crystal  case  method  Bader charge on Ru in the ground state [e]  Bader charge on core-ionised Ru, counting the hole's positive charge [e]  Bader electron gain ΔN of the adsorbate in response to core ionization (overestimates the transferred charge)
hydroxylated monoclinic HfO₂(-111) surface (2.3 terminal OH/nm², 2.3 bridging OH/nm²)  Ru atom (in a molecule with no bond to the surface; bonded to 10 C) of intact adsorbed Ru(EtCp)2, surface coverage 0.76 nm⁻²  r2SCAN on r2SCAN+rVV10 geometries  0.59  0.37  0.09